DFT results

CrFe₅Pd₂ [I4/mmm, #139] by PBEsol (remark: doubtful) => elastic constant C44 136.7 GPa, Poisson's ratio (Hill average) 0.253, longitudinal speed of sound in a polycrystal 5.707 km/s, transverse speed of sound in a polycrystal 3.281 km/s, elastic Debye temperature 476.3 K